Compound  Space group  System  Theory  Remark  Result
clean m-HfO2(001)  -  etch step *HfCl + HCl(g) → *HfCl-Cl + H (on 1 O) (HCl splitting its H-Cl bond; once the site has reacted with 1 HCl), simulation cell with a 1.06 nm² cross-section parallel to the surface  r2SCAN+rVV10  the surface is metastable, as it has a lower form  hafnium-chlorine distance in the transition-state geometry, for the bond that forms 3.12 Å; Cl-H separation at the saddle point (bond broken in the reaction) 1.42 Å; ω_imag at the TS, lower bound on its absolute value 226 cm^-1
Ge  -  P–F defect pair (P(Ge)–F(i)), at the measured lattice, charge 0, C3v symmetry, atom: the defect's P, with 4 Ge as neighbours  DFT (r2SCAN)  the cell may be too small  largest eigenvalue of the on-site force-constant matrix (all other atoms held fixed) 10.7 eV/Å²; middle eigenvalue of the on-site force-constant matrix with all other atoms held fixed 10.7 eV/Å²; smallest eigenvalue of the on-site force-constant matrix with all other atoms held fixed 8.68 eV/Å²
pseudomorphic Ni on Pt(110)  -  -  rev-vdW-DF2  the same calculation in r2SCAN+rVV10 missed its lab check on wetting; the program warned about an electronic state  monolayer binding energy per adatom, relative to atoms in vacuum, for the first ML (> 0 if bound) 5.03 eV
SiICH3 adsorbed on Si-terminated PtSi(011) (axes b < a < c)  -  -  rev-vdW-DF2  -  net atoms-in-molecules (AIM) charge of the adsorbate 0.36 e; work function change upon adsorption at one adsorbate per 1.58 nm² -0.48 eV; ω_max of the adsorbate (harmonic) 3030 cm^-1
adsorbate-free Si(001)-(2×1) with one As atom immediately below the reaction site  -  reaction Si2H6(g) → Si2H5* + H* (dissociative adsorption) at the two atoms of one dimer (bare Si and bare Si), cell cross-section 2.36 nm² parallel to the surface  rev-vdW-DF2//r2SCAN+rVV10  not checked against measurements  E_ads of the unreacted molecule (negative = bound) -0.57 eV; energy of reaction, from isolated reactants to product -2.12 eV
SiMe3(OH) adsorbed on bare Cu(111)  -  1.14 intact molecules per nm²  rev-vdW-DF2  -  shortest O-Cu bond length between adsorbate and surface 2.22 Å
a-InGaZnO4 (cooling rate 3 K/ps)  -  O atom (bonded to 2 In and 2 Zn; 3.13 Å from the defect) at an O vacancy holding one H (charge +1; as H on metal; the missing O was bonded to 2 In, 1 Ga and 1 Zn; nearest metals Ga at 1.6 Å, Zn at 2.0 Å, In at 2.2 Å, In at 2.6 Å and Zn at 3.3 Å)  DFT (r2SCAN)  such values missed their lab check; a learned potential made the glass  ¹⁷O quadrupolar coupling constant C_Q -1.49 MHz; EFG tensor asymmetry 0.33
Al0.25Ga0.75N with Si3N4 films on its polar faces  -  N atom (bonded to 1 Si at 1.84 Å, 1 Al at 1.91 Å and 2 Ga at 1.98 to 2.06 Å; 5.1 Å from the defect's centre; 0.7 Å into the Al0.25Ga0.75N from the interface at the N face (000-1) of Al0.25Ga0.75N) at an N vacancy (charge +3; 1.8 Å into the amorphous Si3N4 from the interface at the N face (000-1) of Al0.25Ga0.75N) in a stack  HSE06 ΔSCF  atoms' shifts narrowly missed their lab check; one small model of the interface  N 1s core-level shift (CLS) from the mean binding energy inside the Al0.25Ga0.75N in the absence of the defect 1.58 eV
adsorbate-free wurtzite ZnO(10-10)  -  ligand transfer O* + PCl3 → O-PCl2* + Cl*, which hands Cl to a top Zn atom (originally bonded to 3 O), simulation cell with a 1.34 nm² cross-section parallel to the surface  r2SCAN+rVV10  not checked against measurements  reaction energy referenced to the separated reactants -2.97 eV
monoclinic ZrO2  -  Zr-site Cu (Cu(Zr)), dopant-favourable growth limit, (Δμ_Cu, Δμ_Zr) = (-0.47, -9.04) eV with respect to the elements  r2SCAN with HSE06 band edges  not checked against measurements  defect formation energy at the valence band maximum (q = -3) 10.41 eV; E_form (EF at midgap) 1.23 eV
Si at the Σ3 (112)[1-10] symmetric tilt grain boundary in fcc Ir  -  substituting for Ir 3.7 Å from the boundary plane, one solute atom per 0.72 nm²  DFT (r2SCAN)  this method missed its lab check  solute binding energy relative to a substitutional site in bulk Ir, negative if bound -0.12 eV
MgO  Fm-3m  V on Mg's site, neutral, 3 unpaired electrons, 1e20 defects/cm³  r2SCAN + T-matrix and Boltzmann transport  this method missed its lab check; leaves out scattering by the defect's spin or reorientation  κ_lat(200 K) 76.2 W m-1 K-1; κ_lat(400 K) 35.6 W m-1 K-1; κ_lat(600 K) 22.6 W m-1 K-1
the gas-phase dissociation SiH2ClBr⁺ → SiH2Br⁺ + Cl  -  -  ωB97M-V//ωB97X-D3(BJ)  not checked against measurements  energy of dissociation at 0 K 1.75 eV
an isolated pair of neutral Ne and Al atoms  -  lowest electronic state found, head-on collision, by centre-of-mass energy  scalar-relativistic r2SCAN  not checked against measurements  distance of closest approach r0 at E = 1 eV 1.882 Å; distance of closest approach r0 at E = 3 eV 1.531 Å; distance of closest approach r0 at E = 10 eV 1.233 Å; distance of closest approach r0 at E = 30 eV 1.006 Å; distance of closest approach r0 at E = 100 eV 0.777 Å; distance of closest approach r0 at E = 300 eV 0.535 Å
clean tungsten (110) surface  -  reaction OctSH → C8H17S* + H* (OctSH = 1-octanethiol), cell footprint 1.48 nm²  optB88-vdW//r2SCAN+rVV10  r2SCAN+rVV10 missed its lab check on barriers; crowded by its periodic images  activation barrier from the adsorbed state 0.34 eV; energy of the transition state with respect to the separated reactants -1.95 eV
a-Al2O3-coated a-InGa3Zn2O8  -  In atom (bonded to 6 O at 2.13 to 2.30 Å; 1.2 Å into the amorphous InGa3Zn2O8 from the interface) in a stack  r2SCAN ΔSCF on HSE06 geometries  atoms' shifts narrowly missed their lab check; one small model of the interface  EB − ⟨EB⟩ for In 3d (average taken inside the amorphous InGa3Zn2O8) -0.13 eV